Computed values

With PBEsol, we obtain for tetragonal Ba2GdSbO6 (space group No. 123) (P4/mmm configuration, 67% heteroatomic pairs) a maximum spin magnetic moment on a single atom of 6.746 Bohr magnetons and an energy relative to the Fm-3m ordering of 68.23 meV per atom.